DFT results

Within PBEsol, an isolated tantalum adatom on the (111) surface of aluminum subjected to 3% tensile biaxial strain (remark: the same calculation in r2SCAN+rVV10 missed its lab check on metal adatoms) is found to have an E_ads (vs. isolated atom, negative = bound) of -5.504 eV.
Within RPBE on rescaled rev-vdW-DF2 geometries, inward hopping of F atoms at the IrAl(110) surface with Al/Ir termination (weakest-bound atom of a 5.9 atoms/nm² F adlayer (3 per supercell), from its preferred adsorption site to its preferred subsurface site in the top 2.15 Å, others still adsorbed) (remark: not checked against measurements; a whole plane shifted sideways, so it may depend on the slab's size; the saddle leads to a state with another adatom moved) is found to have an overall activation energy (no ZPE) of 5.25 eV.
A top Al atom (originally bonded to 5 F) carrying 3 dmae (the surface has 3 F fewer; dmae = 2-dimethylaminoethoxide) on α-AlF3(01-12) at its fivefold site (1.92 nm² cell) was studied in r2SCAN+rVV10 (remark: a state may be metastable; crowded by its periodic images), where its Bader partial charge on the aluminum atom equals 2.62 e, its overall QTAIM (Bader) charge of the ligands equals -2.38 e, its distance the Al atom is displaced outwards equals 0.26 Å, its minimum bond length of the Al atom to the surface equals 1.75 Å and its residual coordination number of the Al atom to the surface equals 2.
The band of the antisymmetric Si-O stretch of O bonded to C and Si (mixed with the O-C stretch of CH3 bonded to O; one mode per cell) at the reacting site after the step Si-H* + SiPh(OMe)3 → Si-SiPh(OMe)2* + MeOH on 2×1-reconstructed (100) face of silicon with one hydrogen atom chemisorbed on every dimer atom (lateral cell size 1.2 nm²) was studied in r2SCAN+rVV10 (remark: the product may have lower forms), where its harmonic frequency ω equals 809 1/cm and its harmonic frequency of the deuterated isotopologue (D replacing H) equals 771 1/cm.
Within r2SCAN ΔSCF on r2SCAN+rVV10 geometries, a Mo atom (in Cl3Mo; bonded to 3 Cl, and to 2 Si and 2 Ti of the surface) of reacted MoCl5 (split into Cl3Mo (on Si and Ti) and 2 × Cl (on Ti)) on bare C54-TiSi2(001) (coverage 0.64 per nm²) (remark: not checked against measurements; the thin slab distorts; the surface is metastable, as it has a lower form; may be in another magnetic state; other products may be lower; about the mean of a spin-split line; less sure for a transition metal in a compound) is found to have a Mo 3d5/2 core-level shift vs. Mo bonded to 6 C in gaseous molybdenum hexacarbonyl (adsorbate-free surface work function added) of -3.51 eV, an initial-state part of the Mo 3d5/2 shift (relative to Mo bonded to 6 C in gaseous hexacarbonylmolybdenum, after adding the adsorbate-free surface's work function) of -0.14 eV and a final-state (screening) part of the Mo 3d5/2 shift (relative to Mo bonded to 6 C in gaseous hexacarbonylmolybdenum, after adding the adsorbate-free surface's work function) of -3.37 eV.
Within HSE06 on r2SCAN geometries, a Ga atom (bonded to 4 O; 3.75 Å from the defect) at an O vacancy holding one H (charge -1; as H on metal; the missing O was bonded to 2 Ga and 1 Zn; nearest metals Ga at 1.8 Å, Ga at 1.8 Å, Zn at 2.4 Å, Zn at 3.0 Å and Zn at 3.3 Å) in amorphous gallium-zinc oxide (1:1 Ga:Zn) (remark: such values missed their lab check; a learned potential made the glass; metals trap two of the electrons; the sign means little, as η is near 1) is found to have a C_Q (e²qQ/h) of ⁷¹Ga of -15.2 MHz.
The Al–F complex (AlSi–FO) in tetragonal ZrSiO4 (zirconium silicate) in I41/amd (lowest-energy configuration for each charge state) was studied in HSE06 (remark: the supercell may bias an open shell's anisotropy; not checked against measurements), where its algebraically smallest eigenvalue of Pij, the elastic dipole tensor, in the -1 charge state with EF at the valence-band edge (positive if the crystal expands) equals 10.3 eV, its median eigenvalue of Pij for q = -1 and EF = Ev (positive = lattice expansion) equals 12.5 eV and its maximum eigenvalue of the elastic dipole tensor Pij for q = -1 and EF = E_VBM (positive = expansive) equals 19.2 eV.
Within r2SCAN, a Ga atom (bonded to 4 O; 3.73 Å from the defect) (the higher in shift of 2 such) at an O vacancy holding one H (charge -1; as H on metal; the missing O was bonded to 3 Ga; nearest metals Ga at 1.6 Å, Ga at 1.7 Å, Ga at 2.2 Å, Zn at 3.3 Å and Ga at 3.5 Å) in amorphous gallium-zinc oxide (2:1 Ga:Zn) (remark: not checked against measurements; a learned potential made the glass; metals trap two of the electrons; without the cell's charged background, about 0.2 eV higher per unit of positive charge; with the core hole its sign may differ) is found to have an initial-state Ga 1s core-level shift (CLS) from the mean Ga binding energy in the defect-free film of -0.12 eV and an initial-state Ga 1s core-level binding energy shift relative to the same atom in the defect-free structure of -0.31 eV.
an extra Zr atom in hydrogenated amorphous silicon nitride (SiN:H) with 20% H (charge +2, Fermi level at mid-gap, mean over cells' lowest sites) was studied in DD-PBE0 on r2SCAN geometries (remark: not checked against measurements; the glass is a bond-switching model), where its solution energy (atomic Zr reference) equals -5.66 eV.
Within r2SCAN+rVV10, the reaction B-O + H2 → B-H + H-O of one molecule with one B-O bond in borosilicate glass with four B to 15 Si (modelled as Si30B8O72) (at one 1.36 Å bond picked as typical, with the attacked B bonded to 3 O, and the leaving O to 1 B and 1 Si at an angle of 125° to the bond) (remark: this method missed its lab check on reaction energies; the glass is a bond-switching model; the attacked bond doesn't fully break) is found to have an E(product) − E(empty glass) − E(free molecule) of 0.90 eV.
Within r2SCAN molecular dynamics, the recoil ejection of HfF from the surface of rearranged form of amorphous HfO2 with F, then modified (added HF: 1.7 per nm²) (kick along the outward normal to the group HfF as a whole, which has 4 Hf-F and 1 Hf-O bonds to the surface and whose Hf lies 1.84 Å below the highest atom, 1.19 nm² cell at 0 K, one trajectory after a recoil of 12.23 eV, the departing fragment being the kicked atoms with any ligands that hung on them, less any that have broken away) (remark: may be off, as the trajectory didn't conserve energy well; a learned potential made the glass) is found to have an out-of-plane kinetic energy of the departing fragment at 16.3 fs of 10.09 eV, an out-of-plane kinetic energy of the departing fragment at 32.8 fs of 6.38 eV, an out-of-plane kinetic energy of the departing fragment at 56.8 fs of 2.85 eV, an out-of-plane kinetic energy of the departing fragment at 92.8 fs of 1.76 eV, an out-of-plane kinetic energy of the departing fragment at 127.3 fs of 2.81 eV and an out-of-plane kinetic energy of the departing fragment at 157.3 fs of 2.78 eV.
A F interstitial (F_i) in fluorite calcium fluoride (overall spin moment 1 μB when the defect charge is 0, 0 μB when it is -1) was studied in r2SCAN (remark: this method missed its lab check), where its E(-/0) - E_VBM equals 1.02 eV and its E_CBM - E(-/0) equals 7.01 eV.